DFT results

Crystal & Symmetry & System & Theory & Remark & Result \\
\hline
reaction WCl5(OH)(g) + e⁻ → WCl4(OH)⁺(g) + Cl⁻(g) + e⁻ & - & - & r2SCAN-D4//ωB97X-D3(BJ) & not checked against measurements & thermochemical threshold at 0 K 6.98 eV \\
ThCr2Si2-type Ir2YSi2 & - & geometry optimized at the r²SCAN level & r²SCAN & - & specific Sharvin conductance, (001) plane 0.544 ×10¹⁵ S/m²; specific Sharvin conductance, (100) plane 0.388 ×10¹⁵ S/m²; specific Sharvin conductance, (110) plane 0.371 ×10¹⁵ S/m²; specific Sharvin conductance, (101) plane 0.417 ×10¹⁵ S/m²; specific Sharvin conductance, (111) plane 0.397 ×10¹⁵ S/m² \\
monoclinic HfO2(010) between Pt(111) electrodes & - & Hf atom (bonded to 5 O at 1.96 to 2.69 Å and 1 Pt at 2.62 Å; 2.5 Å into the monoclinic HfO2(010) from the electrode's outer plane) in a stack & LAK ΔSCF on r2SCAN geometries & atoms' shifts narrowly missed their lab check; one small model of the interface; the shift's zero is unsure by a few tenths of an eV; the frozen core made Hf's shifts 21% too large in test molecules & ΔEB(Hf 4f) relative to the m-HfO2(010) average taken 3–5.5 Å from the metal electrode -0.79 eV \\
the reaction Ru(EtCp)* + O* → Ru* + cyclo[C(CH2CH3)(O)CHCHCHCH]* on Ru(0001) & - & - & harmonic transition-state theory on optB88-vdW//rev-vdW-DF2 & the same calculation in rev-vdW-DF2 missed its lab check on barriers; only an estimate, as no saddle converged & log10(kf/s⁻¹) at 200 °C, per site at unit coverages -12.0; log10(kf/s⁻¹) at 300 °C, per site at unit coverages -7.8; log10(kf/s⁻¹) at 400 °C, per site at unit coverages -4.9; log10 of the reverse reaction rate per site in s⁻¹ at unit coverages and 300 °C 7.2 \\
Si_Al substitutional defect at the Σ7 (321)[-111] symmetric tilt GB in NiAl (CsCl type) & - & 0.92 nm² per solute atom & RPBE & not checked against measurements & Rice-Wang embrittlement energy per solute atom, signed negative for embrittlers and positive for cohesion enhancers, solute not redistributed after cleavage 0.13 eV \\
Al(111) + 0.9 H nm⁻² (terrace) & - & etch step *Al + *H → AlH(g) (the Al is an adatom, and takes H from the terrace), simulation cell with a 1.10 nm² cross-section parallel to the surface & transition-state theory on rev-vdW-DF2//r2SCAN+rVV10 & not checked against measurements; the products lie above the transition state; the saddle may be that of another motion & log10 k for crossing the barrier at 25 °C (k in s⁻¹) 11.7 \\
reaction of CH3C(O)OOH with GeH(SiH3)3 in water to give CH3COOH and Ge(OH)(SiH3)3 & - & 1 M undissociated species in pure water, implicit solvent only & LC-ωPBE-D3(BJ)/SMD//B3LYP-D4 & checked against only a few measurements & free-energy change ΔG from reactants to products at 25 °C -344.6 kJ/mol \\
OH-terminated α-cristobalite SiO2(101) (4.9 single silanols/nm²) & - & etch step (*O)2Si(OH)2 + H3PO4(g) → (*O)Si(OH)2(OPO(OH)2) + *OH (H3PO4 breaking the Si-O back bond; once the site has reacted with 1 H2O), simulation cell with a 1.63 nm² cross-section parallel to the surface & r2SCAN+rVV10 & this method missed its lab check on barriers; a higher saddle may lie on the way; the saddle may be that of another motion & Ea from the adsorbed state 1.27 eV; ΔETS (relative to the separated reactants) -0.27 eV; reverse activation energy 0.59 eV \\
SiCl4 on the fluorinated (001) surface of monoclinic ZrO2 carrying 7.5 bridging F atoms per nm² & - & adsorbed as the whole molecule, 0.93 per square nanometre & r2SCAN+rVV10 & at best metastable, as a reacted form is lower in r2SCAN+rVV10 & adsorbate charge state from Bader charge analysis (net charge, electron gain negative) 0.04 e; shift in the local vacuum level above the surface upon adsorption -0.37 eV \\
breakdown of CHCC already adsorbed on molybdenum (111) into CHC* and adsorbed C & - & - & r2SCAN+rVV10//rev-vdW-DF2 & the same calculation in rev-vdW-DF2 missed its lab check & activation barrier relative to the adsorbed reactant 1.21 eV \\
Cu occupying Mo sites at a symmetric tilt boundary in C11b MoSi2 (boundary plane (112), tilt axis [1-10]) & - & 2.44 at/nm² of solute & r²SCAN & - & minimum Cu-Si internuclear distance 2.44 Å; minimum Cu-Mo internuclear distance 2.99 Å; Bader partial charge on the Cu solute -0.10 e; Δδn (normal expansion, relative to clean GB) 0.00 Å \\
cubic zinc selenide & F-43m & H interstitial at the (111) coherent twin boundary, ortho-twin, in the +1 charge state & r²SCAN & - & net atomic charge of H from Bader analysis, lowest-energy site in the fault -0.11 e; nearest-neighbor distance of H at the most stable fault site 1.474 Å; Bader charge on H in the bulk-like region far from the fault -0.11 e; distance between H and its closest neighboring atom, far from the fault 1.473 Å \\
bare TiN(100) versus amorphous Si3N4 with 4.3 NH2 and 4.3 NH per nm² & - & initial uptake of tricarbonyl(1,3-cyclohexadiene)ruthenium after the inhibitor bis(dimethylamino)dimethylsilane (100 Pa; a full layer wherever it stays), precursor at 10 Pa & transition-state theory on optB88-vdW//r2SCAN+rVV10 (no better than guessing on published processes) & r2SCAN+rVV10 missed its lab check on sticking probabilities; first steps on ideal surfaces, not a film's selectivity; one patch of a glass that a learned potential made; the limits are for a further step that takes 1 s or no time; the slab has a lower form; this approach missed its lab check on selectivity; uptake on TiN(100) is rough & lower bound on log₁₀(r_TiN(100)/r_Si3N4) at 350 °C 6.6; upper limit of the base-10 logarithm of the uptake rate on TiN(100) relative to Si3N4 at 350 °C 9.5 \\
4-layer stack of InSe in AbbA BccB CbbC BaaB stacking & - & bottom-up stacking notation, uppercase anions & rev-vdW-DF2 & not checked against measurements & atom-averaged electrostatic potential of layer 2 minus that of layer 1 (counting from the bottom) 9.7 mV; atom-averaged electrostatic potential of layer 3 minus that of layer 2 (counting from the bottom) 3.3 mV; atom-averaged electrostatic potential of layer 4 minus that of layer 3 (counting from the bottom) -27.7 mV \\
Al2SiO5 (amorphous) & - & one H2 molecule, at rest in the lowest-energy site of one cell, centered 2.48 Å from the nearest atom of the pristine glass, shortest contact H–O 2.30 Å & r2SCAN+rVV10 & a learned potential made the glass; bonds of the glass change; counted from a lower form of the glass & highest harmonic frequency from the guest-only partial Hessian 4350 1/cm; harmonic vibrational frequency of the guest's 2nd highest mode with the glass atoms frozen 520 1/cm; harmonic wavenumber ν̃ of the 3rd highest guest mode in a rigid glass matrix 490 1/cm; 4th highest harmonic frequency of the guest (host atoms fixed) 370 1/cm; 5th highest harmonic frequency of the guest (host atoms fixed) 300 1/cm; 6th highest harmonic frequency of the guest (host atoms fixed) 230 1/cm \\
Y-doped, O-deficient tetragonal Hf0.5Zr0.5O2 (P42/nmc) with Y on 18.8% of cation sites and compensating vacancies on 4.69% of O sites & - & stress-free, Hf13Zr13Y6O61 SQS supercell, one configuration & HSE06 on r2SCAN+rVV10 geometries & the same calculation in r2SCAN+rVV10 missed its lab check; the polar phase is strongly distorted; a more distorted form of the stress-free polar phase is lower; the tetragonal cell is distorted, and is tetragonal only on average; nearer to cubic than to tetragonal & energy relative to the polar orthorhombic Pca2_1 phase -69.5 meV per formula unit \\
gallium nitride & - & Ru_Ga, total spin moment of 0 μB in the +1 charge state and 1 μB in the 0 charge state & HISS & - & mass-weighted structural difference ΔQ = (Σ mi ΔR_i²)^½ between charge states +1 and 0 1.49 amu^½ Å; maximum displacement of any atom between the q = +1 and q = 0 geometries 0.14 Å \\
single N-for-O substitution in an amorphous oxide with cation composition In:Ga:Zn = 1:1:2 & - & EF = EC, relative to ½N2 and ½O2, O site bonded in the pristine host to Zn at 1.96, 1.97 and 2.12 Å and In at 2.17 Å & DD-PBE0 & a learned potential made the glass; not checked against measurements, and a related check on crystals missed; a single hole may be bound too weakly; one site in one model & defect formation energy, q = 0 4.56 eV \\
amorphous Al2O3 surface model (OH coverage = 7.2 nm⁻²) & - & band of the bend of OH bonded to three Al (the higher in wavenumber of 2 such; one mode per cell), cell covering 1.1 square nanometres & rev-vdW-DF2 & not checked against measurements; one small patch, and a learned potential made the glass & out-of-plane IR intensity per cell 0.0 km/mol \\
FeCl(CO)⁻(g) → Fe(CO)⁻(g) + Cl(g) & - & - & ωB97M-V//ωB97X-D3(BJ) & not checked against measurements; spin-contaminated & dissociation energy at 0 K 5.43 eV \\
an isolated pair of neutral K and La atoms & - & lowest electronic state found, relative to the separate atoms & scalar-relativistic CCSD(T) & not checked against measurements & pair potential V(r) at r = 1.6 Å 23.81 eV; pair potential V(r) at r = 1.8 Å 12.80 eV; pair potential V(r) at r = 2 Å 6.642 eV; pair potential V(r) at r = 2.2 Å 3.345 eV; pair potential V(r) at r = 2.4 Å 1.641 eV; pair potential V(r) at r = 2.6 Å 0.757 eV \\
decomposition of surface-bound CH3C(O)CHC(CH2)O to surface-bound CH2C(O)CHC(CH2)O and hydrogen adatom on Ni(111) & - & - & harmonic transition-state theory on RPBE//rev-vdW-DF2 & - & lg(k_fwd/s⁻¹) at 200 °C 6.3; lg(k_fwd/s⁻¹) at 300 °C 7.4; lg(k_fwd/s⁻¹) at 400 °C 8.2; log10 of the reverse reaction rate per site in s⁻¹ at unit coverages and 300 °C 9.4 \\
hexagonal cobalt & P6_3/mmc & [2-1-10] tensile test at a constant confining pressure of 8 GPa, other stresses relaxed, stress and strain measured from the hydrostatically compressed state & r²SCAN & not checked against measurements; the functionals may not fail in the same way & ideal strength in tension (first peak of the true stress vs. strain curve) 5.12 GPa; engineering strain at the peak of the tensile stress–strain curve 3.8 % \\
orthorhombic RuSb & Pnma & after r2SCAN structural relaxation, unit cell with b < a < c & GGA-PBEsol & - & specific Sharvin conductance, (111) plane 0.671 ×10¹⁵ S/m² \\
gas-phase reaction P(SiH3)Cl2 → PCl2 + SiH3 & - & - & a collision-limit estimate on ωB97M-V//PBE0-D3(BJ) & not checked against measurements & upper-limit estimate of log10(k∞ / s⁻¹) at T = 200 °C -10.3; upper-limit estimate of log10(k∞ / s⁻¹) at T = 300 °C -5.3; upper-limit estimate of log10(k∞ / s⁻¹) at T = 400 °C -1.9 \\
alpha-beryllium oxide & - & Hf_Be, defects of charge +2 at 1×10²⁰ cm⁻³, no scattering by free electrons or holes, mean over crystal directions & HSE06 (partly with r2SCAN force constants) + T-matrix and Boltzmann transport & the same calculation in r2SCAN missed its lab check on dopants that give free carriers; the defect's scattering is probably a little low; rough, as a distortion around the defect is nearly unstable & lattice thermal conductivity at 300 K with a boundary scattering length of 20 nm 42.1 W/(m·K); lattice thermal conductivity at 300 K with a boundary scattering length of 100 nm 83.1 W/(m·K); lattice thermal conductivity at 300 K with a boundary scattering length of 1000 nm 112 W/(m·K) \\
clean (110) surface of tungsten & - & reaction HfCp(NMe2)3 → C11H22HfN3* + H* (by C-H scission; HfCp(NMe2)3 = (cyclopentadienyl)tris(dimethylamido)hafnium) at a full inhibitor layer of ethanol (bound by EtOH → C2H5O* + ½ H2; 6.7 per nm²), less one molecule per cell,, supercell area 1.48 nm², p_gas = 10 Pa & transition-state theory on optB88-vdW//r2SCAN+rVV10 & not checked against measurements; its electronic state is in doubt; the inhibitors move aside, over an unknown barrier; the reference layer relaxed to a lower form; with estimated vibrations & Arrhenius activation energy of the reaction from the adsorbed state at 250 °C 2.31 eV; log10(k/s⁻¹) from the adsorbed state at 250 °C -14.1 \\
wurtzite AlN containing 16.7 at.% indium relative to total cations & - & (0001)-oriented film at -3% biaxial strain, single Al40In8N48 special quasirandom structure & DFT-LDA & not checked against measurements & κ⊥ (static, perpendicular to c, fixed strain) 8.28; static k value along c at fixed strain 9.58 \\
wurtzite ZnO with Na on 16.7% of the cation sites and Ga on 16.7% of the cation sites & - & stress-free, one quasi-random Zn32Na8Ga8O48 cell & r2SCAN+rVV10 & not checked against measurements & κ⊥ (static, perpendicular to c, fixed strain) 8.96; static k value along c at fixed strain 9.32 \\
gaseous CoF2(OH) & - & name: difluoro(hydroxo)cobalt & ωB97M-V//ωB97X-D3(BJ) & not checked against measurements; a ground state's spin is unsure & adiabatic ionization energy (AIE) 11.58 eV \\
amorphous In-Ga-Zn oxide (In:Ga:Zn = 1:2:1) & - & O atom (bonded to 3 Ga; 2.99 Å from the defect) at an O vacancy holding one H (charge +1; as H on metal; the missing O was bonded to 1 In, 1 Ga and 1 Zn; nearest metals Ga at 1.8 Å, In at 2.1 Å, Zn at 2.5 Å, Ga at 2.8 Å and Zn at 3.4 Å) & LAK on r2SCAN geometries & such values missed their lab check; a learned potential made the glass & ¹⁷O quadrupolar coupling constant C_Q 3.96 MHz \\
layer of adsorbed AlF on aluminum-terminated Al3Ta (110) & - & 1.4 nm² of surface per periodic cell & RPBE//rev-vdW-DF2 & not checked against measurements; at best metastable in rev-vdW-DF2; lies above a mixture of thinner and denser layers in rev-vdW-DF2 & average E_ads at 6.5 adsorbates/nm², negative for exothermic adsorption -1.47 eV \\